Calculated properties

r²SCAN predicts that Al–La–O glass (26.8 at.% Al, 13.2 at.% La and 60 at.% O) (remark: a learned potential made the glass) has a dielectric constant κ (static) of 15.7.

r²SCAN predicts that Nb–Al–O glass (17.5 at.% Nb, 15.5 at.% Al and 67 at.% O) (remark: a learned potential made the glass) has a dielectric constant κ (static) of 15.3.